the acid dissociation [Zn(CH2N5)(H2O)5]⁺ ⇌ [Zn(CH2N5)(OH)(H2O)2] + 2 H2O + H⁺ in water (ligand, in any protonation state: 5-aminotetrazolate) was studied in DLPNO-CCSD(T)/CBS//B3LYP-D4 plus ωB97M-V/SMD solvation with no outer waters and a literature proton hydration energy (remark: the same calculation in ωB97M-V/SMD missed its lab check; the method's mean absolute error on like measurements is 4.4 log units), where its pKa at 25 °C equals 5.2.

oxygen interstitial close to the amorphous HfO2/amorphous InGaZnO4 interface (0.5 Å into the amorphous HfO2 from interface 1, bonded to 1 Hf + 1 O + 1 Zn at charge 0, bonded to 1 Hf + 1 In + 1 Zn at charge -2) was studied in HISS (remark: one site in one model; includes a wider rearrangement of the stack; not converged with the cell's size; its depth differs with its charge; the same calculation in HSE06 missed its lab check), where its transition level above valence band of amorphous InGaZnO4 (0/-2) equals 2.42 eV.

Within PW6B95-D3(BJ)//ωB97X-D3(BJ), the product complex of the gas-phase ligand exchange TiBr4 + Al(N(CH3)2)3 → Ti(N(CH3)2)Br3 + Al(N(CH3)2)2Br (multiplicity = 1) (remark: not checked against measurements) is found to have an enthalpy at 298 K relative to the separated reactants of -181.5 kJ/mol.

N substituting for Si at the (111) coherent twin boundary in Si (Fd-3m) (charge state +1) was studied in r²SCAN (VASP) (remark: not checked against measurements), where its segregation energy (on the site nearest the fault plane, negative if bound) equals 0.018 eV and its segregation energy (on the lowest site near the fault, negative if bound) equals -0.001 eV.

the reaction Ni(CH3CH(CH2)CH3)(tmeda)Cl* → Ni(tmeda)Cl* + CH3CH(CH2)CH3* on Al/Ni-terminated NiAl(110) (tmeda: tetramethylethylenediamine) was studied in harmonic transition-state theory on RPBE//rev-vdW-DF2, where its log10 of the forward rate constant in s⁻¹ (200 °C) equals -1.8, its log10 of the forward rate constant in s⁻¹ (300 °C) equals 0.8, its log10 of the forward rate constant in s⁻¹ (400 °C) equals 2.7 and its log10 of the backward rate constant in s⁻¹ (300 °C, per site at unit coverages) equals -3.3.

Within transition-state theory on r²SCAN+rVV10, the reaction [CH3O3S]* + MoO2Cl2 → Cl* + [CH3O3S]MoO2Cl* at a full inhibitor layer of methanesulfonic acid (bound by MeSO3H → CH3SO3* + ½ H2; 5.9 per nm²) on Mo (110), bare (10 Pa gas pressure, 1.54 nm² cell) (remark: not checked against measurements; a product has no bond to the surface, and might desorb; the product can fall back, so it assumes a further step that takes 1 s; the top may be a constrained point on the way into the layer; with estimated vibrations) is found to have a log10 of the net rate per site in s⁻¹, ignoring competing reactions (250 °C) of -12.4, a log10 of the net rate per site in s⁻¹, ignoring competing reactions (400 °C) of -12.8 and a log10 of the net rate per site in s⁻¹, ignoring competing reactions (550 °C) of -13.0.

the gas-phase dissociative electron attachment e⁻ + SnMeCl3 → SnMeCl2 + Cl⁻ was studied in PBE0-D3(BJ)//ωB97X-D3(BJ) (remark: not checked against measurements), where its thermochemical threshold energy at 0 K equals 0.20 eV.

An O atom (bonded to 1 In, 1 Ga and 2 Zn; 3.23 Å from the defect) at interstitial H (charge +1; as a hydroxyl; nearest metals Ga at 2.4 Å, Zn at 2.5 Å, Zn at 2.7 Å, Zn at 2.8 Å and Ga at 2.9 Å) in amorphous InGaZnO4 (a-InGaZnO4) was studied in LAK on r²SCAN geometries (remark: such values missed their lab check; a learned potential made the glass; includes a lasting rearrangement of the glass), where its quadrupole coupling C_Q of ¹⁷O equals -2.98 MHz.